Computed values

formula	space group	system	theory	VBM depth below vacuum [eV]
Ag3Ni2O6	P63/mcm	(0001)-oriented surface	r²SCAN	3.99